Q: What does DFT-LDA give for Ag3HF2 (space group P-3m1) (remark: without LO-TO splitting)?
A: The highest Γ-point phonon frequency is 490 cm⁻¹.

Task: estimate the r2SCAN meta-GGA result for In2Ga2N3Sb (space group R3m) (at p = 8 GPa) (remark: without LO-TO splitting).
Answer: highest Γ-point phonon frequency 684 cm⁻¹

Task: estimate the mBEEF result for ordered W0.375Mo0.625 (space group Im-3m) (with the lattice vectors of Nb3Mo5).
Answer: average DOS within approximately ±0.2 eV of the Fermi level 0.509 states/eV per atom

Q: What does r2SCAN meta-GGA give for CsSnTe3 (space group P-1)?
A: The ΘD (elastic) is 95.53 K.